Calculated properties

Compound & Space group & Method & Result \\
\hline
SnTiBr6 & Fm-3m & SevenNet-0 (machine-learned potential) & Voigt–Reuss–Hill shear modulus 8.75 GPa; Hill Young's modulus E$_H$ 23.70 GPa; elastic modulus C$_{11}$ 56.98 GPa; elastic modulus C$_{12}$ 12.14 GPa; elastic modulus C$_{44}$ 4.09 GPa; ν$_H$ 0.354 \\
trigonal Cs1 O8 Sc1 Se2 & P$\bar{3}$m1, no. 164 & HSE06+BSE & binding energy of the lowest Q = 0 exciton 1.982 eV; reflectivity at 589 nm 7.526 %; index of refraction at 589 nm 1.756 \\